DFT results

Crystal & Space group & Method & Conduction-band effective mass [m₀] \\
\hline
DyErN₄Y₂ & #10 & DFT-r2SCAN & 0.21 \\
F₅LiZn₂ & #63 & DFT-r2SCAN & 0.55 \\
O₁₃S₂Sc₂Te₂ & #2 & DFT-r2SCAN & 1.40 \\
Cu₄Se₄Ti & #121 & DFT-r2SCAN & 1.30 \\
Na2LiCoF6 & I4/m & r²SCAN+U & 7.70 \\
AsHSi & #6 & r²SCAN+rVV10 & 0.24 \\
AgCl₃Rb₂ & #62 & r²SCAN+rVV10 & 0.45 \\
CaF₆MnZn & #163 & r²SCAN+U & 0.54 \\
In2SiF6 & Fm-3m & DFT-r2SCAN & 0.54 \\
cubic GeO₃Sr & - & DFT-r2SCAN & 0.19 \\
As₂Be₂CsRb & #8 & r²SCAN+rVV10 & 0.79 \\
C₂H₃AgN₆O₂ & #14 & r²SCAN+rVV10 & 3.30 \\
CaFe2NpO6 & P1 & r²SCAN+U & 25.00 \\
AgCl₃ & #166 & r²SCAN+rVV10 & 0.47 \\
Rb3GaP2 & Ibam & r²SCAN+rVV10 & 0.21 \\
F₆GaInSi & #156 & DFT-r2SCAN & 1.60 \\
CuTiO3 & P-1 & DFT-r2SCAN & 3.50 \\
Ca₂N₃Nb & #15 & DFT-r2SCAN & 0.57 \\
KMnTiSe3 & P-1 & DFT-r2SCAN & 1.20 \\
Ce₂N₆NbTa & #14 & DFT-r2SCAN & 0.51 \\
AgCuSe & #63 & DFT-r2SCAN & 0.32 \\
InNaNpS₄ & #74 & r²SCAN+rVV10 & 9.00 \\
Ag₂NiS₆Ti₂ & #162 & DFT-r2SCAN & 1.90 \\
Na₇O₂₄P₇Y₂ & #13 & DFT-r2SCAN & 0.58 \\